Computed values

According to DFT-PBE, MgGeN2 (P3m1) has a crystallographic density Dx of 4.213 g/cm^3, a nearest-neighbor distance averaged over all atoms of 1.892 Å, a cell length a of 3.244 Å, a c of 5.405 Å and a mean Mg-site bond distance (CN = 4) of 2.044 Å. When MgGeN2 (Pna21) is measured, the density is 4.41 g/cm³ (X-ray density, X-ray powder diffraction).
At the DFT-PBEsol level, Na2InScF6 (Fm-3m) shows a crystallographic density Dx of 2.958 g/cm^3, a nearest-neighbor distance averaged over all atoms of 2.286 Å, a cell length a of 8.954 Å and a mean Na-site bond distance (CN = 12) of 3.174 Å.
At the DFT-PBE level, Hf3NbO8 (Pmm2) shows a crystallographic density Dx of 9.405 g/cm^3, a nearest-neighbor distance averaged over all atoms of 2.050 Å, a cell length a of 3.587 Å, a cell length b of 7.162 Å, a c of 5.199 Å and a mean Nb-site bond distance (CN = 4) of 2.034 Å.
At the DFT-PBEsol level, Ba2TiPbO6 (P4/mmm) shows a crystallographic density Dx of 7.317 g/cm^3, a nearest-neighbor distance averaged over all atoms of 2.180 Å, a cell length a of 4.149 Å, a c of 8.249 Å and a mean Pb-site bond distance (CN = 6) of 2.121 Å.